Computed values

[HSE06 ΔSCF] HfO₂ on SiO₂ (both amorphous), Hf atom (bonded to 1 H at 1.83 Å and 6 O at 2.05 to 2.38 Å; bonded to the added H; 0.1 Å into the amorphous SiO2 from the interface) at interstitial H (charge -1; 1.8 Å into the amorphous SiO2 from the interface) in a stack (remark: atoms' shifts narrowly missed their lab check; one small model of the interface; the frozen core made Hf's shifts 21% too large in test molecules; includes this model's interface dipole): Hf 4f binding energy shift relative to the average inside the defect-free amorphous HfO₂ = -0.23 eV
[r2SCAN ΔSCF on HSE06 geometries] HfO₂/N-incorporated SiO₂ on (001) silicon, Hf atom (bonded to 3 O at 1.90 to 2.29 Å and 2 N at 2.05 to 2.22 Å; 0.5 Å into the amorphous SiO2 from the SiO2/HfO2 interface nearest the channel's lower face) in a stack (remark: atoms' shifts narrowly missed their lab check; one small model of the interface; a final state kept from drawing electrons into an empty level; the frozen core made Hf's shifts 21% too large in test molecules; includes this model's interface dipole): Hf 4f core-level shift with respect to the mean binding energy in the a-HfO₂ interior = -0.52 eV
[r2SCAN ΔSCF on HSE06 geometries] orthorhombic Hf0.5Zr0.5O2(100) on amorphous SiO2, Hf atom (bonded to 1 H at 1.90 Å and 7 O at 2.02 to 2.54 Å; bonded to the added H; 0.8 Å into the orthorhombic Hf0.5Zr0.5O2 from the interface) at an O vacancy with added 2 H (charge 0; 0.9 Å into the orthorhombic Hf0.5Zr0.5O2 from the interface) in a stack (remark: atoms' shifts narrowly missed their lab check; one small model of the interface; the alloy is an ordered stand-in; the frozen core made Hf's shifts 21% too large in test molecules): defect-induced shift in the Hf 4f binding energy of the same atom = 0.05 eV
[HSE06 ΔSCF] Hf₀.₅Zr₀.₅O₂ (orthorhombic, (100) orientation) on Al₂O₃ (amorphous), Hf atom (bonded to 6 O at 2.07 to 2.32 Å; 2.1 Å from the defect's centre; 1.1 Å into the orthorhombic Hf0.5Zr0.5O2 from the interface) at an O vacancy (charge 0; at the interface) in a stack (remark: atoms' shifts narrowly missed their lab check; one small model of the interface; the alloy is an ordered stand-in; the frozen core made Hf's shifts 21% too large in test molecules): Hf 4f core-level shift vs. the average line in pristine orthorhombic Hf₀.₅Zr₀.₅O₂ = -0.78 eV
[r2SCAN ΔSCF] aluminium nitride (AlN), Mg-Hf pair (MgAl–HfAl), charge 0, atom: Hf with 5 N at 1.98 to 2.92 Å, part of the defect (remark: such values missed their lab check, which had only other elements; the frozen core may make Hf's shifts 10 to 20% too large): Hf 4f binding energy minus that of hafnium substituting for aluminum in charge state +1 = -0.65 eV, initial-state component of the Hf 4f XPS chemical shift, referenced to hafnium substituting for aluminum in the +1 charge state = -0.65 eV, final-state screening term in ΔEB(Hf 4f) relative to Hf_Al(q = +1) = 0.00 eV
[HSE06 ΔSCF on r2SCAN geometries] monoclinic HfO2 (P21/c), Nb on Hf's site next to S on O's site, charge +1, on the O site with 3 Hf at 2.04 to 2.14 Å, atom: Hf with 6 O at 2.03 to 2.25 Å and 1 S at 2.57 Å, 2.6 Å from the defect (remark: such values missed their lab check, which had only other elements; the frozen core may make Hf's shifts 10 to 20% too large): ΔEB(Hf 4f) relative to the perfect crystal = 0.15 eV
[r2SCAN ΔSCF] ordered Hf₀.₅Zr₀.₅O₂ (No. 7), W-C pair (WHf–CO), polar orthorhombic phase, Hf and Zr in alternate (001) planes, charge 0, on the O site with 2 Hf at 2.04 to 2.13 Å and 1 Zr at 2.17 Å, atom: Hf with 6 O at 2.04 to 2.24 Å and 1 C at 2.28 Å, 2.3 Å from the defect (remark: such values missed their lab check, which had only other elements; the frozen core may make Hf's shifts 10 to 20% too large): ΔEB(Hf 4f) relative to the perfect crystal = -0.26 eV, initial-state contribution to the Hf 4f core-level shift relative to the perfect crystal = -0.09 eV, core-hole screening component of the hafnium 4f XPS chemical shift vs. the defect-free crystal = -0.17 eV
[PBEsol ΔSCF on r2SCAN geometries] cubic yttrium sesquioxide, H-Hf pair (Hᵢ–Hf(Y)), charge 0, on the Y site with 6 O at 2.28 Å, atom: Hf with 6 O at 2.06 to 2.14 Å, part of the defect (remark: such values missed their lab check, which had only other elements; the frozen core may make Hf's shifts 10 to 20% too large): Hf 4f binding energy minus that of hafnium substituting for yttrium in charge state +1 = -0.30 eV
[r2SCAN ΔSCF on HSE06 geometries] amorphous HfO2 on amorphous In2O3, Hf atom (bonded to 6 O at 2.01 to 2.60 Å; 2.4 Å from the defect's centre; 0.6 Å into the amorphous HfO2 from the interface) at an O vacancy (charge +2; at the interface) in a stack (remark: atoms' shifts narrowly missed their lab check; one small model of the interface; includes a wider rearrangement of the stack; the frozen core made Hf's shifts 21% too large in test molecules): defect-induced shift in the Hf 4f binding energy of the same atom = 0.44 eV
[r2SCAN ΔSCF] monoclinic HfO2(010) between TiN(001) electrodes with 3.7 more O per nm², Hf atom (bonded to 7 O at 2.15 to 2.28 Å and 1 N at 2.19 Å; bonded to the added N; 3.1 Å into the monoclinic HfO2(010) from the electrode's outer plane) at N on O's site (2.1 Å into the monoclinic HfO2(010) from the electrode's outer plane) in a stack (remark: atoms' shifts narrowly missed their lab check; one small model of the interface; the shift's zero is unsure by a few tenths of an eV; the frozen core made Hf's shifts 21% too large in test molecules): ΔBE(Hf 4f) vs. the defect-free m-HfO₂(010) mean at 3–5.5 Å from the metal = 0.06 eV
[PBEsol ΔSCF on HSE06 geometries] HfO₂ on Al₂O₃ (both amorphous), Hf atom (bonded to 6 O at 2.07 to 2.26 Å and 1 Al at 3.10 Å; 2.1 Å from the defect's centre; 1.4 Å into the amorphous HfO2 from the interface) at an O vacancy (charge 0; 0.1 Å into the amorphous Al2O3 from the interface) in a stack (remark: atoms' shifts narrowly missed their lab check; one small model of the interface; a lower structure may be missing; the frozen core made Hf's shifts 21% too large in test molecules): defect-induced shift in the Hf 4f binding energy of the same atom = -0.31 eV, initial-state term of ΔEB(Hf 4f) relative to the same atom in the defect-free model = 0.05 eV, contribution of final-state screening to the hafnium 4f XPS shift compared with the same atom without the defect = -0.36 eV
[r2SCAN ΔSCF on HSE06+D3(BJ) geometries] a-HfO₂/ML-WSe₂, Hf atom (bonded to 6 O at 2.06 to 2.29 Å and 1 Cl at 2.47 Å; bonded to the added Cl; 2.7 Å into the amorphous HfO2 from the interface) at an O dangling bond (backed by two Hf) with Cl in place of the O (charge 0; 0.9 Å into the amorphous HfO2 from the interface) in a stack (remark: atoms' shifts narrowly missed their lab check; one small model of the interface; the frozen core made Hf's shifts 21% too large in test molecules): Hf 4f binding energy shift relative to the average inside the defect-free amorphous HfO₂ = 0.04 eV